Computed values

| crystal | space group | functional | result |
|---|---|---|---|
| ScY2Li3Te6 | C2/m | r2SCAN + SOC | valence-band spin-orbit splitting Δ_SO 0.92 eV; spin-splitting energy ΔE (VB) 0.00 meV; linear-in-k valence-band spin-splitting parameter 0.00 eV Å; conduction band spin-splitting energy 0.00 meV; spin-splitting parameter α of the conduction band 0.00 eV Å |
| HfAg3RbS4 | P-43m | r2SCAN + SOC | valence-band spin-orbit splitting Δ_SO 0.072 eV; spin-splitting energy ΔE (VB) 0.00 meV; conduction band spin-splitting energy 0.00 meV |
| NaKCl2 | R-3m | r2SCAN + SOC | valence-band spin-orbit splitting Δ_SO 0.12 eV; spin-splitting energy ΔE (VB) 0.00 meV; linear-in-k valence-band spin-splitting parameter 0.00 eV Å; conduction band spin-splitting energy 0.00 meV; spin-splitting parameter α of the conduction band 0.00 eV Å |
| YGaF6 | Fm-3m | r2SCAN + SOC | valence-band spin-orbit splitting Δ_SO 0.033 eV; spin-splitting energy ΔE (VB) 0.00 meV; linear-in-k valence-band spin-splitting parameter 0.00 eV Å; conduction band spin-splitting energy 0.00 meV; spin-splitting parameter α of the conduction band 0.00 eV Å |